First-principles data

We ran r2SCAN+rVV10 on a regular As-As bond near the interface of Al2O3 on As-terminated GaAs(001) (1.0 Å into the GaAs from interface 1, the upper As-terminated (001) face of GaAs against Al2O3, total charge 0, reaction: As-As + NH3 → As-NH2 + H-As) (remark: one path at one site in one model; not checked against measurements) and found that its forward activation energy is 1.94 eV.
When Y diffusion by exchange with a vacancy in vanadium aluminum carbide (P6_3/mmc, No. 194) (Al-site substitutional–vacancy pair, vacancy also on the Al site) is calculated with RPBE on r2SCAN geometries (remark: the same calculation in r2SCAN missed its lab check; an upper bound; diffusion in real samples may be far faster), the diffusion activation energy at the equilibrium vacancy concentration, bulk Al reference is 3.14 eV.
When a C atom (bonded to O and Co, and to Ni of the surface; one of 2 alike) of intact adsorbed dicobalt hexacarbonyl tert-butylacetylene on clean NiSi(010) (Pnma setting, b the shortest axis) (surface concentration Γ = 0.44 nm⁻²) is calculated with r2SCAN+rVV10 (remark: the thin slab distorts; the surface is metastable, as it has a lower form; partly dissociated, with a bond stretched by over 18%; a bond of the surface opens), the d(C–O) is 1.18 Å, the d(C–Co) is 1.83 Å, the r(C_ads–Ni_surf) is 1.98 Å and the perpendicular height above the outermost heavy atom of the adsorbate-free substrate is 1.9 Å.
We ran RPBE on interstitial oxygen at the coincidence-lattice interface between Si-terminated CoSi2(111) and Si-terminated 3C-SiC(111) (1 solute per 1.10 nm², 9:13 surface unit cell match, twist angle 13.9°, SiC strain 1.5% and 1.5%) (remark: the same calculation in r2SCAN missed its lab check; an idealized interface, with no sites tried inside the SiC) and found that its free-surface minus interface segregation energy per solute atom (Rice-Wang, negative = embrittling), with the solute on the CoSi2 fracture surface is 0.26 eV.
When a Ga interstitial (Ga_i) in ZB indium(III) phosphide (in the most stable geometry along its diffusion pathway) is calculated with HSE (remark: the same calculation in r2SCAN missed its lab check), the principal value of the isotropic elastic dipole tensor, P, for q = +1 and EF = E_VBM (positive = expansive) is 9.4 eV.
We ran r²SCAN on interstitial C at the threading screw (c-type) dislocation in aluminum nitride (P6_3mc, No. 186) (b = [0001], line direction [0001], lowest-energy core found, one defect every 10.0 Å along the line) (remark: this method missed its lab check in Si; the core shifts or is rebuilt, so it depends on the defects' spacing) and found that its dislocation binding energy of the defect with charge 0, positive if attractive is 5.88 eV, its dislocation binding energy of the defect with charge +2, positive if attractive is 6.04 eV, its dislocation binding energy of the defect with charge +1, positive if attractive is 5.86 eV, its dislocation binding energy of the defect with charge -1, positive if attractive is 6.00 eV and its dislocation binding energy of the defect with charge -2, positive if attractive is 6.71 eV.
We ran RPBE on rescaled r2SCAN geometries on a free-standing 0.47 nm diameter [100] nanowire of ScAl (Pm-3m) (3 atoms per repeat, as Al2Sc, 300 K, current along the wire) (remark: not checked against measurements; the relaxation wasn't fully converged) and found that its ballistic conductance at -0.2 eV relative to the Fermi level is 2.21 G₀, its ballistic conductance at -0.1 eV relative to the Fermi level is 2.78 G₀, its ballistic conductance at +0.1 eV relative to the Fermi level is 2.51 G₀ and its ballistic conductance at +0.2 eV relative to the Fermi level is 2.84 G₀.
When a C substitutional on Si (C_Si) in zirconium orthosilicate (I4_1/amd, No. 141) is calculated with r²SCAN, the carbon Bader net charge at a total defect charge of +2 is 2.36 e and the carbon Bader net charge at a total defect charge of 0 is 2.07 e.